crystal & space group & case & functional & result & lab value \\
\hline
2H delafossite CuCrO2 & - & ↑↓↑↓ spin order & WC & calculated Eg 1.14 eV & CuCrO2 (R-3m): band gap 3.2 eV \\
Pt-Ni compound Pt3Ni & P4/mmm & +1.6% strain applied along the [001] axis & EAM (force field) & elastic strain energy 1.059 meV/atom; σ (uniaxial, tension positive) 1.532 GPa & - \\
MgZnSSe & P2/m & at 6 GPa & GGA-PBEsol & DOS within ~0.2 eV of EF 0.163 states/eV per atom & - \\
PtPd3Ge2 (platinum palladium germanide) & P-6m2 & - & PBEsol+SOC & calculated Eg 0.00 eV & - \\